With DFT (r2SCAN), we obtain for Zr2RuZn in P4/mmm (remark: without LO-TO splitting) a highest optical phonon frequency at Γ of 231 1/cm. Calculations on AlInSe3 in R32 (on the lattice of InAlS3) with N12-SX yield a calculated lowest direct bandgap of 2.264 eV. Calculations on AlB2P3 in P3m1 (+1.5% uniaxial strain along [0001], other dimensions held) with hybrid DFT (HSE06) yield a calculated lowest direct bandgap of 2.210 eV, a strain energy per atom of 3.318 meV per atom and a uniaxial stress σ (positive in tension) of 4.963 GPa. Calculations on lithium zirconium chloride (Li2ZrCl6) in R-3 with r2SCAN+D3(BJ) yield a directionally averaged hole effective mass (harmonic mean) of 1.491 mₑ. Calculations on CuAlRu2 in R-3m (on the lattice of Ru2NiCu) with DFT (PBEsol) (remark: without LO-TO splitting) yield a highest optical phonon frequency at Γ of 396 1/cm. Calculations on AlGa2AuSc3Ge2 in Amm2 with PET-OMAD-S (machine-learned potential) yield a volume per atom of 17.6 Å³ per atom. Calculations on AgAu2W in P4/mmm with DFT (PBEsol) yield a Debye temperature (elastic) of 229.5 K. Calculations on Ca4Ni in Pm-3m with DFT (r2SCAN) yield a volume per atom of 34.7 Å³ per atom. Calculations on Cd4Mg3S5Se2 in R3m with DFT (r2SCAN) yield a volume per atom of 25.2 Å³ per atom. Calculations on GaZn2PdBa in Imm2 (at 2 GPa) with DFT (PBEsol) (remark: without LO-TO splitting) yield a highest optical phonon frequency at Γ of 202 1/cm. With HSE12s, we obtain for ordered Nb2Te0.75S0.25 in I4mm a calculated band gap of 0.00 eV. Calculations on WTiSe2Te2 in P-6m2 with rVV10 (remark: without LO-TO splitting) yield a highest optical phonon frequency at Γ of 269 1/cm.